When an O atom (bonded to 1 Ga and 2 Zn; 3.83 Å from the defect) at interstitial H (charge -1; as a hydroxyl; nearest metals Ga at 2.4 Å, Zn at 2.4 Å, Ga at 2.7 Å, Ga at 2.9 Å and Ga at 2.9 Å) in amorphous Ga-Zn oxide (Ga:Zn = 2:1) is calculated with LAK on r2SCAN geometries (remark: such values missed their lab check; a learned potential made the glass; metals trap two of the electrons, and in HSE06 such forms are almost never as stable as charge +1; includes a lasting rearrangement of the glass), the C_Q(¹⁷O) is -4.14 MHz.

When an O atom (bonded to 4 In; 3.72 Å from the defect) at interstitial H (charge -1; as H on metal; nearest metals In at 1.8 Å, In at 1.9 Å, Zn at 2.9 Å, In at 3.0 Å and Zn at 3.4 Å) in amorphous In-Zn-O with In:Zn = 2:1 is calculated with DFT-r2SCAN (remark: not checked against measurements; a learned potential made the glass; usually not the lowest form at this charge; without the cell's charged background, about 0.2 eV higher per unit of positive charge; with the core hole its sign may differ), the initial-state oxygen 1s core-electron binding energy minus its mean value in the film without defects is -0.13 eV and the defect-induced initial-state shift in the O 1s binding energy of the same atom is 0.15 eV.

When an O atom (neighbours Ga at 1.80 Å (which has 4 O), Zn at 2.04 Å (5 O), In at 2.07 Å (6 O); 2.8 Å from the defect) at interstitial H (charge -1; as H on metal; nearest metals Zn at 1.7 Å, In at 1.8 Å, In at 2.4 Å, In at 3.1 Å and Zn at 3.6 Å) in amorphous In-Ga-Zn oxide (In:Ga:Zn = 2:1:2) is calculated with HSE06 ΔSCF on r2SCAN geometries (remark: not checked against measurements; a learned potential made the glass; usually not the lowest form at this charge; without the cell's charged background, about 0.2 eV higher per unit of positive charge), the O 1s XPS binding energy shift vs. the mean over O atoms in the defect-free film is -0.88 eV.

We ran ωB97M-V//r2SCAN+rVV10 on the reaction N-Hf(C5H5)(NMe2)2* + N2H4 → N-Hf(C5H5)(NMe2)(NHNH2)* + HNMe2 (co-reactant's ligand exchange; following N-H* + HfCp(NMe2)3 → N-Hf(C5H5)(NMe2)2* + HNMe2; the grafted Hf is bonded to one NH of the surface) on β-Si₃N₄(0001), surface coverage 6.0 NH₂ nm⁻² and 6.0 NH nm⁻² (1.50 nm² supercell) (remark: r2SCAN+rVV10 missed its lab check on barriers) and found that its E_a (relative to the adsorbed state) is 1.05 eV, its energy of the transition state above the separated reactants is 0.54 eV, its E_b,rev referenced to the adsorbed products is 0.59 eV and its energetic span of the reaction path, desorption included (largest rise from any state to a later one) is 1.05 eV.

We ran PBEsol on r2SCAN+rVV10 geometries on a free-standing (111) slab of monoclinic (P21/c) Hf₀.₅Zr₀.₅O₂ with 5 cation layers (alternately stacked Hf and Zr planes, 2 F replacing one O at a coverage of 1 substitution(s) per 49 Å² cell on each face) (remark: not checked against measurements) and found that its surface energy γ (mean of both faces, relative to the crystal and free HF and H2O at 0 K) is 0.63 J/m2, its E − E_ref (ref.: bulk monoclinic P21/c with isolated HF and H₂O at 0 K) is 193.7 meV per cation, its E(products) − E(reactants) per O replaced by 2 F when the clean slab reacts with HF and liberates H₂O is -2.159 eV and its magnitude of the vacuum-level offset between the two faces is 0.02 eV.

When an In atom (bonded to 6 O; 3.72 Å from the defect) at an O vacancy (charge 0; the missing O was bonded to 4 In; nearest metals In at 1.8 Å, In at 2.0 Å, In at 2.6 Å, In at 3.0 Å and In at 3.7 Å) in amorphous In₂O₃ is calculated with DFT-r2SCAN (remark: such values missed their lab check, which had only other elements; a learned potential made the glass; it may ionize in a larger cell), the quadrupole coupling constant C_Q of ¹¹⁵In is 161 MHz and the asymmetry parameter η of the electric field gradient tensor is 0.42.

We ran one-shot HSE06 on r2SCAN+rVV10 orbitals and geometries on an unsupported 6-cation-layer (010) slab cleaved from ferroelectric o-ZrO₂ (Pca21) (bulk P ∥ c, 1×2 cell, adsorbate-free) (remark: this method missed its lab check; the k-mesh can miss a band edge) and found that its ionisation energy from the bulk band edge (face with the higher vacuum level) is 9.10 eV and its ionisation potential from the bulk valence band maximum at the lower-vacuum-level face is 8.39 eV.

When NbRh (space group Pmma) (r2SCAN structure, axes b < c < a) is calculated with HSE06 + Boltzmann transport with a constant mean free path (remark: the same calculation in r2SCAN missed its lab check), the initial slope dρ_H/dB of the ordinary Hall resistivity for B ∥ a at 295 K (negative if electron-like) is 0.067 ×10⁻¹⁰ m³/C, the weak-field ordinary Hall coefficient at 295 K with the magnetic field along the b axis is 2.24 ×10⁻¹⁰ m³/C, the ordinary Hall resistivity per unit field ρ_H/B at 295 K for weak B along c (negative for electron-like conduction) is 1.32 ×10⁻¹⁰ m³/C and the 295 K ordinary Hall coeff. (low field, avg. over directions, − for electrons, + for holes) is 1.21 ×10⁻¹⁰ m³/C.